First-principles data

## MgTa₂N₄ (P3̄m1)
DFT (r2SCAN) results
magnetic moment per atom: 0.00 μB per atom

## Sr₂YAlO₅ (Pbcm)
r2SCAN+rVV10 results
magnetic moment per atom: 0.00 μB per atom